Simulation summary

| crystal | space group | system | method | E_strained − E_unstrained [meV per atom] | average in-plane normal stress (+ tensile, − compressive) [GPa] |
|---|---|---|---|---|---|
| TeSe | P3221 | +0.8% biaxial strain in the (0001) plane | PBE+D3(BJ) | 0.371 | 0.304 |